First-principles data

When monoclinic Ba2ZnCd3O6 (C2) is calculated with MACE-MPA-0 (machine-learned potential) (remark: doubtful: the cell and its end members may not have kept one structure), the energy of mixing from BaZn2O3 and BaCd2O3 in the Immm structure is 12.95 meV/atom.